Calculated properties

compound; symmetry; case; method; remark; result
Nb2SN; P6_3/mmc; -; PET-OMat-S (machine-learned potential); -; cell volume per atom 14.1 Å3/atom
MnFeCo16; C2/m; -; HISS; -; "density of electronic states g(E) within roughly 0.4 eV on either side of the Fermi level 0.172 states/eV per atom; electron spin polarization in an energy window around EF 11.84 %; largest atomic spin magnetic moment 3.979 μ_B"
NiTi; P31m; at 4 GPa; DFT (PBEsol); -; "density of electronic states g(E) within roughly 0.4 eV on either side of the Fermi level 1.147 states/eV per atom; largest atomic spin magnetic moment 0.002 μ_B"
IrCu7; P-6m2; -; SevenNet-0 (machine-learned potential); -; heat of formation 0.24 eV/atom
NiCo2Ir2ZnGa2; P4mm; -; HISS; -; calculated bandgap energy 0.00 eV
C2H8IN; C2/m; -; r2SCAN+D3(BJ); -; hole conductivity effective mass (directional harmonic mean) 1.701 mₑ
KCdCO3H; P-6m2; -; DFT (r2SCAN); doubtful; hole conductivity effective mass (directional harmonic mean) 4.051 mₑ
Eu4Sb2O; I4/mmm; +2.4% biaxial strain in the (001) plane, other dimensions held; DFT (r2SCAN); -; calculated bandgap energy 0.00 eV
PtCoGeSi; Pm; -; BLYP; -; heat of formation -0.31 eV/atom
Heusler ZrRu2Sn; -; -; PET-OMat-S (machine-learned potential); -; heat of formation -0.57 eV/atom
Ba2ScBiO6; Fm-3m; -; DFT (r2SCAN); -; "lattice constant a 8.397 Å; density ρ 7.007 g cm⁻³; mean nearest-neighbor separation 2.272 Å"
AuSbO2; R-3m; on the lattice of InSbO2; DFT (r2SCAN); -; "mean nearest-neighbor separation 2.172 Å; mean distance between the gold site and the 6 closest atoms 2.275 Å"